Crystal; Symmetry; Theory; Incompressibility [GPa]; expt.
ClNa; -; MACE-MPA-0 (machine-learned potential); 21; bulk modulus 24.7 GPa (halite, 298 K, adiabatic, Voigt-Reuss-Hill average)
Hf2O8PbSi; Imm2; PET-OMat-S (machine-learned potential); 187; -
Cd2MgS2Se; P3m1; PBEsol; 56; -
Al5Co2Pt3; C2/m; PET-OMat-S (machine-learned potential); 170; -
AlAsGaSb; R3m; PBE; 52; -
Cd2Hg5S7; R3m; Stillinger-Weber (force field); 66; -
BaCaTi2O6; Fm-3m; PBEsol; 185; -
Te5Zr; Cmcm; r²SCAN+rVV10; 25; -